{"compound": "Pt(MeCp)Me3 adsorbed on hydroxylated monoclinic HfO2(-111), with 2.3 terminal OH and 2.3 bridging OH per nm²", "system": "molecular adsorption, coverage 0.76 nm⁻²", "method": "r2SCAN+rVV10", "deformation energy of the surface [eV]": 0.12, "deformation energy of the adsorbate [eV]": 0.07, "interaction energy of the deformed adsorbate and surface [eV]": -1.21, "nonlocal dispersion term of the adsorption energy [eV]": -0.61}
{"compound": "Sn(NMe2)4 adsorbed on bare Ge(100), with buckled dimers (p(2×2))", "system": "molecular adsorption, coverage 0.78 nm⁻²", "method": "r2SCAN+rVV10", "remark": "at best metastable, as a reacted form is lower in r2SCAN+rVV10", "deformation energy of the surface [eV]": 0.57, "deformation energy of the adsorbate [eV]": 1.19, "interaction energy of the deformed adsorbate and surface [eV]": -4.33, "nonlocal dispersion term of the adsorption energy [eV]": -0.91}
{"compound": "NF₃ adsorbed on Ru(0001) precovered with 1 ML H in fcc hollows", "system": "molecular adsorption, coverage 0.99 nm⁻²", "method": "r2SCAN+rVV10", "deformation energy of the surface [eV]": 0.00, "deformation energy of the adsorbate [eV]": 0.00, "interaction energy of the deformed adsorbate and surface [eV]": -0.21, "nonlocal dispersion term of the adsorption energy [eV]": -0.17, "zero-point energy change on adsorption [eV]": 0.01, "highest harmonic wavenumber of the adsorbate [cm-1]": 1040}
{"compound": "EtI adsorbed on bare θ-TaN(0001), ending in Ta", "system": "coverage 1.12 per nm², intact", "method": "r2SCAN+rVV10", "remark": "the surface is metastable, as it has a lower form; at best metastable, as a reacted form is lower in r2SCAN+rVV10", "deformation energy of the surface [eV]": 0.05, "deformation energy of the adsorbate [eV]": 0.11, "interaction energy of the deformed adsorbate and surface [eV]": -2.17, "nonlocal dispersion term of the adsorption energy [eV]": -0.45}
{"compound": "atomic O adsorbed on fluorinated bixbyite In2O3(111), with 3.4 bridging F per nm²", "system": "coverage 0.56 per nm²", "method": "r2SCAN+rVV10", "remark": "a bond of the surface opens", "deformation energy of the surface [eV]": 1.44, "interaction energy of the deformed adsorbate and surface [eV]": -3.58, "nonlocal dispersion term of the adsorption energy [eV]": -0.11, "zero-point energy change on adsorption [eV]": 0.08, "highest harmonic wavenumber of the adsorbate [cm-1]": 880}
{"compound": "substrate-free MoS₂ monolayer with sulfur vacancies on 1/16 of its top-face S sites and adsorbed BF₃", "system": "molecular adsorption, coverage 0.72 nm⁻²", "method": "r2SCAN+rVV10", "deformation energy of the surface [eV]": 0.00, "deformation energy of the adsorbate [eV]": 0.00, "interaction energy of the deformed adsorbate and surface [eV]": -0.26, "nonlocal dispersion term of the adsorption energy [eV]": -0.16, "zero-point energy change on adsorption [eV]": 0.01, "highest harmonic wavenumber of the adsorbate [cm-1]": 1448}
{"compound": "SiH3(NEt2) adsorbed on bare NiSi(010), in the setting Pnma, whose b is the shortest axis", "system": "molecular adsorption, coverage 0.89 nm⁻²", "method": "r2SCAN+rVV10", "remark": "the thin slab distorts; the surface is metastable, as it has a lower form", "deformation energy of the surface [eV]": 0.48, "deformation energy of the adsorbate [eV]": 1.95, "interaction energy of the deformed adsorbate and surface [eV]": -4.77, "nonlocal dispersion term of the adsorption energy [eV]": -0.64}
{"compound": "BCl₃ on Si(111) terminated by one CH₃ group per surface Si atom", "system": "molecular adsorption, coverage 0.87 nm⁻²", "method": "r2SCAN+rVV10", "deformation energy of the surface [eV]": 0.00, "deformation energy of the adsorbate [eV]": 0.00, "interaction energy of the deformed adsorbate and surface [eV]": -0.30, "nonlocal dispersion term of the adsorption energy [eV]": -0.20, "zero-point energy change on adsorption [eV]": 0.01, "highest harmonic wavenumber of the adsorbate [cm-1]": 944}
{"compound": "tBuOH adsorbed on bare CoSi2(111), ending in a Si-Co-Si trilayer", "system": "coverage 0.91 per nm², intact", "method": "r2SCAN+rVV10", "deformation energy of the surface [eV]": 0.06, "deformation energy of the adsorbate [eV]": 0.15, "interaction energy of the deformed adsorbate and surface [eV]": -1.16, "nonlocal dispersion term of the adsorption energy [eV]": -0.37}
{"compound": "C₂H₄ on the bare tantalum (110) surface", "system": "molecular adsorption, coverage 0.81 nm⁻²", "method": "r2SCAN+rVV10", "remark": "at best metastable, as a reacted form is lower in r2SCAN+rVV10", "deformation energy of the surface [eV]": 0.09, "deformation energy of the adsorbate [eV]": 3.10, "interaction energy of the deformed adsorbate and surface [eV]": -5.69, "nonlocal dispersion term of the adsorption energy [eV]": -0.31, "zero-point energy change on adsorption [eV]": -0.06, "highest harmonic wavenumber of the adsorbate [cm-1]": 3018}
{"compound": "acetic acid adsorbed on amorphous Al2O3 with 7.2 OH per nm²", "system": "molecular adsorption, coverage 0.90 nm⁻²", "method": "r2SCAN+rVV10", "remark": "one small patch, and a learned potential made the glass; the surface is metastable, as it has a lower form", "deformation energy of the surface [eV]": 0.88, "deformation energy of the adsorbate [eV]": 0.46, "interaction energy of the deformed adsorbate and surface [eV]": -2.77, "nonlocal dispersion term of the adsorption energy [eV]": -0.22}
{"compound": "MoCl₅ adsorption on TiN(111) carrying a complete O overlayer in the positions of the next N plane", "system": "molecular adsorption, coverage 1.08 nm⁻²", "method": "r2SCAN+rVV10", "remark": "an idealized termination; a bond of the surface opens", "deformation energy of the surface [eV]": 1.87, "deformation energy of the adsorbate [eV]": 0.56, "interaction energy of the deformed adsorbate and surface [eV]": -4.30, "nonlocal dispersion term of the adsorption energy [eV]": -0.32, "zero-point energy change on adsorption [eV]": 0.02, "highest harmonic wavenumber of the adsorbate [cm-1]": 438}